Simulation summary

1. bulk ZnCl2 (Pna21), etch reaction ZnCl2(s) + CH3CN(g) → ZnCl2(CH3CN)(g): HSE06-D3(BJ)//r2SCAN+rVV10 (remark: only r2SCAN+rVV10 has a lab check's verdict) energy of the overall reaction per atom removed 0.98 eV
2. (110) facet of ZnF2, reaction Zn* + 2 F* + 2 C2H6(g) → Zn vacancy + Zn(C2H5)2(g) + 2 HF(g) at a top Zn atom (originally bonded to 5 F), 1.65 nm² cell: ωB97M-V//r2SCAN+rVV10 (remark: r2SCAN+rVV10 missed its lab check on which materials etch) energy of the overall reaction per atom removed 5.82 eV
3. bulk solid In2O3 (Ia-3), etch reaction 1/2 In2O3(s) + 3 CH3SH(g) → In(SCH3)3(g) + 1.5 H2O(g): r2SCAN+rVV10 energy of the overall reaction per atom removed 0.80 eV
4. bulk InF3 (R-3c), etch reaction InF3(s) + 2 HBr(g) → InFBr2(g) + 2 HF(g): RPBE//r2SCAN+rVV10 (remark: only r2SCAN+rVV10 has a lab check's verdict) energy of the overall reaction per atom removed 0.35 eV